First-principles data

LaYPS (R3m) | rev-vdW-DF2 | density of states within about 0.4 eV of the Fermi level 0.340 states/eV per atom
BaCaCuAl (R3m), Ni atom occupying an Al lattice site, 1 in every 7 substituted | OFR2 | density of states within about 0.4 eV of the Fermi level 0.882 states/eV per atom